Within hybrid DFT (HSE06), NaSH (P4/nmm) is found to have an average in-plane hole effective mass (HSE06) of 1.14 m_e.

Within hybrid DFT (HSE06), platinic sulfate (P-3) is found to have an average in-plane hole effective mass (HSE06) of 4.48 m_e.

Within hybrid DFT (HSE06), TlF (P-3m1) is found to have an average in-plane hole effective mass (HSE06) of 4.05 m_e.

SiSeS (P21/c) was studied in hybrid DFT (HSE06), where its average in-plane hole effective mass (HSE06) equals 2.82 m_e.